1. BaSrGa₄O₈ [Imm2], at 300 kelvin: DFT-r2SCAN median mean free path of heat-carrying phonons 27 nm, median v_g of heat-carrying phonons 2.6 km/s, median τ_ph (heat carriers) 8.9 ps